DFT-r2SCAN gives N16 S8 Sc1 Ti15 in P3m1 a theoretical band gap of 0.0 eV.